Compound; Space group; Case; Method; Remark; Result
monoclinic BaSb2B4O12 (001) surface; C2/c, #15; terminated by half a plane of Sb over O, from the bulk band edges; r2SCAN; -; EA 2.87 eV
tetragonal ThOSe (thorium oxyselenide); P4/nmm, #129; O-site vacancy; r2SCAN with HSE06 band edges; further charges may be stable; "zero-phonon energy for electron capture at a centre of charge +2 0.81 eV; relaxation energy for electron capture in charge state +2 0.50 eV; mean phonon energy E_ph for capture of an electron by the +2 charge state 23 meV; Huang–Rhys factor (lower bound) for electron capture in the +2 charge state 21.4; configuration-coordinate crossing-point barrier for electron capture by the +2 charge state 0.05 eV"
Sc2S1.5Se1.5; Fddd, #70; substitutionally disordered alloy; HSE06; -; theoretical E_g 1.65 eV
ZnS (zinc sulfide); -; As interstitial migration, zinc-blende, +1 charge state; HSE06; this method missed its lab check; E_m (3D) 0.82 eV
monoclinic LiMo2SbO8 (20-1) surface; C2/c, #15; terminated by O over half a plane of Sb and 2 O, from the bulk band edges; HSE06; -; EA 4.78 eV
tetragonal BiCuOSe (bismuth copper oxyselenide); P4/nmm, #129; Se-site vacancy, at the allowed chemical potentials that minimize its formation energy; r2SCAN with HSE06 band edges; further charges may be stable; defect formation energy at mid-gap 1.71 eV
α-silicon nitride; -; Rh atom occupying a Si lattice site, Wyckoff 6c, x = 0.08, y = 0.51, z = 0, in the chemical potential limit that most favors the defect; r2SCAN with HSE06 band edges; -; "energy of formation for net charge +1 with the electron chemical potential at the VBM 3.89 eV; energy of formation for net charge 0 with the electron chemical potential at the VBM 5.70 eV; energy of formation for net charge -1 with the electron chemical potential at the VBM 8.58 eV; energy of formation for net charge -2 with the electron chemical potential at the VBM 12.69 eV; energy of formation for net charge -3 with the electron chemical potential at the VBM 17.82 eV"
monoclinic Ca2PtSnO6; P21/c, #14; La atom occupying a Ca lattice site; r2SCAN with HSE06 band edges; further charges may be stable; "ZPL for capture of a valence-band hole (initial charge state 0) 2.26 eV; reorganisation energy λ for hole capture by a centre of charge 0 0.81 eV; mean phonon energy of the q → q + 1 hole-capture transition with q = 0 64 meV; Huang–Rhys factor (lower bound) for hole capture in the 0 charge state 12.6; classical activation barrier to radiationless hole capture at a centre of charge 0 0.66 eV; E_em (radiative h⁺ capture, initial charge 0) 1.46 eV"
tetragonal Co2ZnGa (101) surface; I4/mmm, #139; terminated by Zn over Co; r2SCAN; -; vacuum work function 4.35 eV
tetragonal ordered BaIn0.5Ga1.5Al2 (001) surface; P-4m2, #115; terminated by half a plane of Ba over Ga and, on the other side, terminated by half a plane of Ba over Al; r2SCAN; -; "average surface energy 0.99 J m⁻²; azimuthally averaged mean surface stress (tensile > 0) 1.0 N/m"
MnCo; Pm-3m; (111) surface, ending in half a plane of Co over Mn; r2SCAN; -; outward relaxation of surface Co atoms relative to the slab center -0.08 Å
monoclinic Ca4LaO(BO3)3 (lanthanum calcium oxyborate); Cm, #8; Zr atom occupying a La lattice site; r2SCAN with HSE06 band edges; further charges may be stable; "no. of unpaired electrons for defect charge +1 0.00; no. of unpaired electrons for defect charge 0 1"